First-principles data

We ran r2SCAN on Zr₄NiGe in #97 and found that its G is 34 GPa and its E is 92 GPa. When Sc2SnTe4 in C2/m is calculated with r2SCAN, the G is 21 GPa and the E is 52 GPa. We ran r²SCAN+D4 on As₂Te₂Se in #166 and found that its G is 22 GPa and its E is 53 GPa. We ran r2SCAN on SrCa2Zn4 in Immm and found that its G is 12 GPa and its E is 31 GPa. When YTh₃ in #221 is calculated with r2SCAN, the G is 33 GPa and the E is 82 GPa. We ran r2SCAN on Ba6Pt2Zn in P-31m and found that its G is 9 GPa and its E is 22 GPa. We ran r²SCAN+rVV10 on GaSbTe in Pnma and found that its G is 21 GPa and its E is 50 GPa. We ran r2SCAN on Zn5SeS4 in I-4m2 and found that its G is 34 GPa and its E is 90 GPa. We ran r²SCAN+rVV10 on 2H-WTe2 in P63/mmc and found that its G is 32 GPa and its E is 77 GPa. In experiments on WTe2 (Pmn21), the Young's modulus is 149.1 GPa (monolayer). We ran r²SCAN+rVV10 on ErHSe in #187 and found that its G is 75 GPa and its E is 179 GPa. When Sc₂BeSi₃ in #191 is calculated with r2SCAN, the G is 80 GPa and the E is 191 GPa. We ran r2SCAN on NbV₂C₂ in #166 and found that its G is 132 GPa and its E is 335 GPa. When cadmium thiogermanate in #9 is calculated with r2SCAN, the G is 19 GPa and the E is 49 GPa. We ran r2SCAN on Sc₆Ir₇Ga₁₆ in #225 and found that its G is 48 GPa and its E is 130 GPa. We ran r2SCAN on V8O in I4/mmm and found that its G is 83 GPa and its E is 220 GPa. When gallium orthovanadate in #63 is calculated with r2SCAN, the G is 64 GPa and the E is 160 GPa.